First-principles data

non-crystalline In-Zn oxide of metal composition In:Zn = 1:2, O atom (bonded to 2 In and 2 Zn; 3.74 Å from the defect) at interstitial H (charge +1; as a hydroxyl; nearest metals Zn at 2.5 Å, In at 2.6 Å, Zn at 2.6 Å, Zn at 2.6 Å and In at 3.0 Å) | HSE06 on r2SCAN geometries (remark: such values missed their lab check; a learned potential made the glass; includes a lasting rearrangement of the glass) | NQCC C_Q for ¹⁷O: -3.00 MHz